Formula, Case, Method, Remark, Number of free carriers per dopant atom in the host bands
"La-doped β-Ga2O3 (C2/m, 8.33% of Ga sites substituted, 3.2×10²¹ cm⁻³)", "uncharged dopants in a regular array, each next to 6 oxygen atoms, r2SCAN lattice as before doping, SOC ignored", LAK on r2SCAN geometries, not checked against measurements; the host is distorted throughout the cell, 0.00
P4̅m2 InAlP2 with O at 1.4×10²¹ cm⁻³ on 6.25% of P sites, "chemically ordered alloy, periodic neutral impurities, r2SCAN lattice of the undoped host, spin-orbit coupling neglected", HSE06 on r2SCAN geometries, not checked against measurements; one dopant per cell can't show mixed charge states, 0.00
"Cd-substituted 4H-SiC (P63mc, 2.78% of C atoms replaced, dopant density 1.3×10²¹ cm⁻³)", "dopants: neutral and periodic, site: hexagonal, neighbors: 4 Si, lattice: undoped r2SCAN, site symmetry: 3m, SOC: off", HSE06 on r2SCAN geometries, "not checked against measurements; another form is close in energy, and other methods may prefer it; one dopant per cell can't show mixed charge states", 0.00
"Be-substituted 4H-SiC (P63mc, 6.25% of C atoms replaced, dopant density 3.0×10²¹ cm⁻³)", "uncharged dopants in a regular array, each on a quasi-cubic site next to 4 silicon atoms, r2SCAN lattice as before doping, 3m symmetry at the dopant, SOC ignored", r2SCAN, "not checked against measurements; another form is close in energy, and other methods may prefer it; one dopant per cell can't show mixed charge states", 0.00